PbGe2C in P3m1
functional: rev-vdW-DF2
cell parameter a: 3.248 angstrom
c lattice constant: 8.592 angstrom
theoretical density: 7.709 g/cm3
average nearest-neighbor distance ⟨dNN⟩: 2.248 angstrom
minimum first-shell coordination distance d_min of C: 1.961 angstrom
distance from carbon to the furthest atom in its first coordination sphere: 1.961 angstrom

ZnBe3O3Se in Pm, [100] axis strained uniaxially by +1.5%
functional: DFT-PBEsol
cell parameter a: 5.233 angstrom
cell length b: 3.128 angstrom
c lattice constant: 5.362 angstrom
theoretical density: 4.168 g/cm3
average nearest-neighbor distance ⟨dNN⟩: 1.734 angstrom
minimum first-shell coordination distance d_min of Se: 2.164 angstrom